Computed values

La₅AsTe₄ (space group I4/mmm)
functional: HSE06
computed bandgap energy: 0.00 eV